DFT results

| compound | space group | system | theory | shortest interatomic distance d(Ge–Ge) at the highest stress for pairs that were neighbours before straining [Å] | length of the longest original Ge–Ge bond at the stress maximum [Å] |
|---|---|---|---|---|---|
| Ge | Fd-3m | under a constant hydrostatic pressure of 4 GPa, in tension along [100], other stresses relaxed, stress and strain counted from the hydrostatic state | DFT-r2SCAN | 2.56 | 2.56 |